{"formula": "amorphous In-Ga-Zn oxide (In:Ga:Zn = 1:4:1)", "case": "Ga atom (bonded to 5 O; 3.31 Å from the defect) at interstitial H (charge -1; as a hydroxyl; nearest metals Zn at 2.7 Å, In at 2.7 Å, In at 3.1 Å, Zn at 3.2 Å and Ga at 3.3 Å)", "xc": "r2SCAN", "remark": "such values missed their lab check; a learned potential made the glass; metals trap two of the electrons, and in HSE06 such forms are almost never as stable as charge +1", "⁷¹Ga quadrupolar coupling constant C_Q [MHz]": 9.5, "quadrupole asymmetry parameter η": 0.63}
{"formula": "an SnS-type monolayer of GeSe", "case": "at +2% biaxial strain, in a form that is relaxed from a start with the two planes slid opposite ways, and the metals close together between the chalcogens, on the polar form's lattice", "xc": "LDA", "remark": "not checked against measurements; the gap closes, so it's sensitive to the k-mesh", "energy relative to the polar phase [meV per 4-atom cell]": 151.48}
{"formula": "cubic zinc(II) selenide", "case": "Se_i defect, net spin 1 μB at charge +1 and 0 μB at charge 0", "xc": "r2SCAN", "ΔQ (+1/0) [amu^½ Å]": 3.78, "max. atomic displacement, +1/0 [Å]": 0.28}
{"formula": "hexagonal gallium(III) nitride", "case": "Ag_Ga defect, charge -1, spin 1/2, about C3v symmetry, nucleus: Ag with 4 N at 2.14 to 2.20 Å, part of the defect, 2.14 Å from the atom with the most spin", "xc": "PBEsol on HSE06 geometries", "remark": "transition-metal guests' couplings missed their lab check; the orbital term is left out, and may be large", "Fermi contact term a for ¹⁰⁷Ag [MHz]": 36.6, "(A_∥ − A_iso)/2 for ¹⁰⁷Ag [MHz]": -24.7}
{"formula": "VN", "sg": "P-6m2", "case": "Sc migration by the vacancy mechanism, on V's site, paired with a vacancy of V", "xc": "RPBE on r2SCAN geometries", "remark": "not checked against measurements; a structure wasn't relaxed in its final electronic state", "solute–vacancy binding energy (positive = attractive) [eV]": 0.67}
{"formula": "m-zirconium oxide", "case": "Ca_Zr-N_O associate, charge +1, at a 3-fold site of O, C1 symmetry, local vibrational mode: the only one, mainly a stretch of O-N", "xc": "RPBE at r2SCAN's lattice", "remark": "its lab check passed, but had no case like this", "vibrational frequency in the harmonic approximation [cm⁻¹]": 1374}
{"formula": "ordered Hf0.5Zr0.5O2", "sg": "Pc, #7", "case": "Y_Zr defect, net spin 2 μB at charge +1 and 1 μB at charge 0", "xc": "r2SCAN", "remark": "the same atoms are lower as another defect; one charge would lose its carrier to a band; the host itself traps this carrier about as well; this method missed its lab check", "(+/0) donor level above the valence band [eV]": -0.14, "(+/0) donor level below the conduction band [eV]": 4.61}
{"formula": "polar o-HfO2 co-doped on the cation sublattice with Ba (3.12%) and Ta (6.25%)", "case": "stress-free, one quasi-random Hf29Ta2BaO64 cell", "xc": "PBEsol", "remark": "not checked against measurements", "lattice parameter a [Å]": 5.246, "b lattice parameter [Å]": 5.037, "cell parameter c [Å]": 5.063}
{"formula": "C on Si's site near the interface of nitrided SiO2 on the polar faces of 4H-SiC", "case": "0.9 Å into the amorphous SiO2 from interface 2, the C face, (000-1), of 4H-SiC against nitrided SiO2, at a site bonded to 1 C + 3 O", "xc": "r2SCAN", "remark": "one site in one model; one charge is only metastable; includes a wider rearrangement of the stack; not converged with the cell's size; the same calculation in HSE06 missed its lab check", "position of the +2/0 charge transition level relative to the valence-band maximum of 4H-SiC [eV]": -0.75}
{"formula": "interstitially incorporated Ga in amorphous W36Si14N50", "case": "relaxed from the largest voids, mean over sites", "xc": "PBEsol on r2SCAN geometries", "remark": "the same calculation in r2SCAN missed its lab check; a learned potential made the glass; the glass settled further at some sites; single hops understate the barrier to diffusion", "activation energy of the lowest-barrier elementary jump [eV]": 0.95, "solution energy at the saddle point of the lowest-barrier hop, relative to bulk Ga [eV]": 1.37}
{"formula": "a-Ga-Zn-O (cation ratio Ga:Zn = 5:1)", "case": "Ga atom (bonded to 5 O; to 4 O without the defect; 2.58 Å from the defect) at interstitial H (charge -1; as a hydroxyl; nearest metals Ga at 2.5 Å, Zn at 2.5 Å, Ga at 2.6 Å, Ga at 2.7 Å and Ga at 2.9 Å)", "xc": "r2SCAN", "remark": "such values missed their lab check; a learned potential made the glass; metals trap two of the electrons", "⁷¹Ga quadrupolar coupling constant C_Q [MHz]": 11.3, "quadrupole asymmetry parameter η": 0.32}
{"formula": "initially clean amorphous InGaZnO4 after adsorption of 7.7 HBr/nm²", "case": "removal of one surface atom as InBr3(g), 1.16 nm² cell", "xc": "RPBE//r2SCAN+rVV10", "remark": "not checked against measurements; a rebuilt layer, which a real surface needn't reach; an upper bound; one patch of a glass that a learned potential made", "energy required for removal at the least strongly held site found, any ligands being taken from the surface [eV]": 0.31}
{"formula": "second intermediate in the aqueous cleavage of the Si-Si bond of SiH2-SiH2 in the ring SiH2(SiH2)4 (a cluster model of amorphous silicon) by OH⁻", "case": "3 further explicit waters, etchant at 1 mol/L, associative path; at this point: with the bond broken and a new group on the center", "xc": "B3LYP-D4/C-PCM", "Si-Si bond distance (bond to the leaving group) [Å]": 5.419, "Si-O bond length (entering group) [Å]": 1.656, "angle between the newly formed bond and the leaving-group bond [°]": 61}
{"formula": "second transition state in the aqueous cleavage of the Ge-O bond of Ge(OH)3-OSiH3 (a cluster model of SiGe's oxide) by OH⁻", "case": "no further explicit waters, etchant at 1 mol/L, associative path; at this point: Ge-O breaks", "xc": "ωB97M-V/SMD//B3LYP-D4", "Wiberg bond order (WBO) of the germanium–oxygen bond to the leaving group": 0.12, "q_IAO(central Ge) [e]": 1.75, "leaving-oxygen IAO charge [e]": -1.12}
{"formula": "the reaction Ir(MeCp)(chd)* → Ir(MeCp)* + chd* on Ir(111) precovered with 1.2 (MeCp) per nm²", "case": "1.61 nm² cell, chd: 1,3-cyclohexadiene", "xc": "harmonic transition-state theory on r2SCAN+rVV10//rev-vdW-DF2", "remark": "the same calculation in rev-vdW-DF2 missed its lab check on clean surfaces' barriers; the path may rise further; only an estimate, as no saddle converged; may be too fast, as any rise to the separated fragments isn't counted", "log10(k_1/s⁻¹), forward step, T = 200 °C": 3.7, "log10(k_1/s⁻¹), forward step, T = 300 °C": 5.2, "log10(k_1/s⁻¹), forward step, T = 400 °C": 6.2}
{"formula": "clean GaP(110)", "case": "etch step (*P)2(*PBr)GaBr → the surface without it + GaBr(g) (GaBr leaving; once the site has reacted with 1 Br2), 1.25 nm² cell", "xc": "r2SCAN+rVV10", "remark": "a structure isn't fully relaxed; it's only for a move to another site; its electronic state is in doubt; the saddle may be that of another motion", "ZPE(TS) − ZPE(IS) [eV]": -0.06}
{"formula": "La on Zr's site in amorphous Zr41Si11N48", "case": "mean over sites", "xc": "RPBE on r2SCAN geometries", "remark": "not checked against measurements; a learned potential made the glass; some hops differ from the host atom's; sites were chosen for an easy hop of the host's atom", "energy gained on bringing a Zr vacancy from far away to a neighbouring site [eV]": 0.25, "vacancy-assisted diffusion activation energy measured from the Zr self-diffusion value (difference of migration barriers, less the binding to the vacancy) [eV]": -1.33}
{"formula": "bare TiO2 anatase (001)", "case": "etch step NF3(g) → 2 F (each on 1 Ti) + NF (on 1 O), with the surface's Ti-O and Ti-O parted (NF3 breaking its N-F bond), 1.28 nm² cell", "xc": "transition-state theory on ωB97M-V//r2SCAN+rVV10", "remark": "not checked against measurements; the surface is metastable, as it has a lower form", "log10 of the rate per empty site in s⁻¹ for gas-phase reactant at 1 Torr crossing the barrier at 25 °C": -3.6, "log10 of the rate per empty site in s⁻¹ for gas-phase reactant at 1 Torr crossing the barrier at 250 °C": -1.6, "log10 of the rate per empty site in s⁻¹ for gas-phase reactant at 1 Torr crossing the barrier at 600 °C": -0.3, "log10 of the rate constant (s⁻¹) from the adsorbed state at 25 °C": 2.4, "log10 of the rate constant (s⁻¹) from the adsorbed state at 250 °C": 6.5, "log10 of the rate constant (s⁻¹) from the adsorbed state at 600 °C": 8.6}
{"formula": "fluorinated wurtzite-phase ZnO(10-10) carrying 11.9 F/nm²", "case": "surface F atom (bonded to Zn, and to Al of the adsorbate; 0.1 Å below the adsorbate-free surface's top heavy atom) beside reacted AlMe2Cl (split into C2H6Al (on F, O and Zn) and Cl (on Zn)), coverage 0.75 per nm²", "xc": "r2SCAN+rVV10", "remark": "the surface is metastable, as it has a lower form; other products may be lower", "bonded F–Zn distance [Å]": 1.94, "length of the F-Al bond to the adsorbed species [Å]": 1.73}
{"formula": "Al(N(CH3)2)3 adsorbed on Al-terminated NiAl(100)", "xc": "rev-vdW-DF2", "remark": "this method missed its lab check", "binding energy to the surface (negative if bound) [eV]": -3.40, "formation energy referenced to solid Al and gas-phase CH4, NH3 and H2 [eV]": 1.57}
{"formula": "near-interface V_As plus N for Al2O3 on As-terminated In0.5Ga0.5As(001)", "case": "1.1 Å into the In0.5Ga0.5As from interface 1, the upper As-terminated (001) face of In0.5Ga0.5As against Al2O3", "xc": "HSE06", "remark": "one site in one model; not checked against measurements", "passivation energy ΔE_pass w.r.t. molecular N2 at E_F − E_VBM = E_g/2 in In0.5Ga0.5As (< 0 if exothermic) [eV]": -0.09, "ΔE_r of passivation by NH3 releasing 3/2 H2 (ΔE_r < 0 exothermic), E_F = midgap of In0.5Ga0.5As [eV]": 1.03}
{"formula": "gaseous CoCl2", "case": "name: cobalt dichloride", "xc": "binary-encounter-Bethe (BEB) theory on G0W0 levels//ωB97X-D3(BJ)", "remark": "not checked against measurements", "total electron-impact ionization cross section at the peak [Å²]": 9.72, "position of the maximum in the electron ionisation cross-section [eV]": 78}
{"formula": "TaN", "sg": "P-6m2", "case": "added Si atom, having taken the site of one N, which it pushed off", "xc": "r2SCAN", "q_Bader(Si) [e]": -0.02, "atomic magnetic moment of silicon [μB]": 0, "relaxation volume [Å3]": 21.1, "nearest Si–N separation [Å]": 1.78}
{"formula": "gas-phase dissociation Ge(NH2)(dmamp) → Ge(dmamp) + NH2", "case": "dmamp: 1-dimethylamino-2-methyl-2-propoxo", "xc": "ωB97M-V//ωB97X-D3(BJ)", "remark": "not checked against measurements", "energy required to break the bond at T = 0 K [eV]": 3.52}
{"formula": "amorphous In-Ga-Zn oxide (In:Ga:Zn = 4:1:1)", "case": "O atom (of those within 4 Å) whose 1s level changes most at an O vacancy (charge 0)", "xc": "r2SCAN with half a core hole", "remark": "such values missed their lab check; a learned potential made the glass; some sites may ionize in a larger cell; some sites aren't minima in HSE06; some sites include a lasting rearrangement of the glass", "O K-edge NEXAFS onset shift from the defect-free reference at the same atom, averaged over 3 sites with 3 In nearest neighbors [eV]": -0.24, "O K-edge onset shift relative to the same atom without the defect, averaged over the 3 sites bonded to 3 In and 1 Zn [eV]": -0.88, "O K-edge NEXAFS onset shift from the defect-free reference at the same atom, averaged over 6 sites with 4 In nearest neighbors [eV]": -0.51, "mean O K-edge XAS centroid shift over 25 sites, relative to the same atom in the defect-free structure [eV]": -0.21, "O K-edge XANES centroid shift vs. the same atom without the defect (min of 25 sites) [eV]": -0.47, "O K-edge absorption centroid shift relative to the same atom without the defect, maximum over 25 sites [eV]": 0.14}
{"formula": "MoC (molybdenum monocarbide)", "sg": "P-6m2, #187", "case": "Hf_Mo defect", "xc": "r2SCAN", "remark": "not checked against measurements", "heat of solution of hafnium (references: bulk Hf and bulk Mo) [eV]": 0.47}
{"formula": "gas-phase silylation Ni(tmeda)Cl2 + SiH2Cl2 → Ni(SiHCl2)(tmeda)Cl + HCl", "case": "tmeda: tetramethylethylenediamine", "xc": "PW6B95-D3(BJ)//ωB97X-D3(BJ)", "remark": "not checked against measurements; spin-contaminated", "298 K activation enthalpy for the singlet channel measured from the separated-reactant asymptote [kJ mol⁻¹]": 117.7}
{"formula": "bare Ni(111)", "case": "reaction H2O → OH* + H* (dissociative adsorption), 0.83 nm² cell", "xc": "transition-state theory on RPBE//r2SCAN+rVV10", "remark": "r2SCAN+rVV10 missed its lab check on barriers", "base-10 logarithm of the per-site rate (s⁻¹, per free site) of barrier crossing from the gas at 1 Torr and 100 °C": -8.9, "base-10 logarithm of the per-site rate (s⁻¹, per free site) of barrier crossing from the gas at 1 Torr and 200 °C": -6.4, "base-10 logarithm of the per-site rate (s⁻¹, per free site) of barrier crossing from the gas at 1 Torr and 300 °C": -4.8, "base-10 logarithm of the per-site rate (s⁻¹, per free site) of barrier crossing from the gas at 1 Torr and 400 °C": -3.6}
{"formula": "Au-for-Ru substitution in amorphous Ru72B28", "case": "mean over sites", "xc": "PBEsol on r2SCAN geometries", "remark": "the same calculation in r2SCAN missed its lab check; a learned potential made the glass; some hops end in hardly any well; some hops differ from the host atom's; sites were chosen for an easy hop of the host's atom", "vacancy-assisted diffusion activation energy measured from the Ru self-diffusion value (difference of migration barriers, less the binding to the vacancy) [eV]": -0.81}
{"formula": "cleavage of SiH3CH3* into SiH2CH3* + H* on a CoSi2(111) slab terminated by Si and pre-covered by 0.7 iPr-dad per nm²", "case": "1.49 nm² cell, iPr-dad: 1,4-diisopropyl-1,4-diazabutadiene", "xc": "optB88-vdW//rev-vdW-DF2", "remark": "the same calculation in rev-vdW-DF2 missed its lab check on clean surfaces' barriers; DFT didn't follow the whole path; an earlier saddle may be higher; the clean surface's cell may differ in width", "difference in gas-referenced transition-state energy between the covered and clean surfaces (covered − clean) [eV]": -0.38}
{"formula": "a-In-Zn-O (cation ratio In:Zn = 5:1)", "case": "In atom (bonded to 5 O; 3.97 Å from the defect) at an O vacancy (charge +2; the missing O was bonded to 4 In; nearest metals In at 2.3 Å, In at 2.7 Å, In at 2.7 Å, In at 2.9 Å and In at 3.5 Å)", "xc": "LAK on r2SCAN geometries", "remark": "such values missed their lab check, which had only other elements; a learned potential made the glass; includes a lasting rearrangement of the glass", "C_Q (e²qQ/h) of ¹¹⁵In [MHz]": -145}
{"formula": "zircon-type ZrSiO4", "case": "v_Zr defect, charge -1, spin 1/2, about C1 symmetry, nucleus: Si with 4 O at 1.58 to 1.66 Å, 3.25 Å from the atom with the most spin", "xc": "DD-PBE0 on HSE06 geometries", "remark": "this charge is never the stable one; the state is in doubt", "spin-up minus spin-down electron count in the atom's Voronoi cell [electrons]": 0.000}